DFT results

At the TASK level, tetragonal K$_2$TlInCl$_8$ (potassium thallium indium chloride) (space group I$\bar{4}$, No. 82) (remark: doubtful) shows a hole mass (harmonic mean over directions) of 3.391 m_e.

At the SCAN level, tetragonal Mg$_2$CdZnTe$_4$ (magnesium cadmium zinc telluride) (space group P$\bar{4}$m2, No. 115) shows a hole mass (harmonic mean over directions) of 0.322 m_e.

At the DFT (PBEsol) level, Li2ZnBr4 (space group I-4) (remark: doubtful) shows a hole mass (harmonic mean over directions) of 1.022 m_e.

According to AM05, tetragonal Ga$_4$BAs$_5$ (space group I$\bar{4}$m2, No. 119) has a hole mass (harmonic mean over directions) of 0.108 m_e.